When a neutral hydrogen self-interstitial (H_i) in tetragonal Li2PdH4 (I4/mmm, tetragonal) (28-site supercell, all Δμ = 0 relative to the elemental phases) is calculated with vdW-DF-C09 (remark: doubtful: it includes the strain energy of another functional's geometry), the E_f is 1.05 eV.
When a neutral arsenic vacancy (V_As) in rhombohedral In3GaP3As (R3m, rhombohedral) (32-site supercell, all Δμ = 0 relative to the elemental phases) is calculated with LDA (remark: doubtful: it includes the strain energy of another functional's geometry), the E_f is 2.37 eV.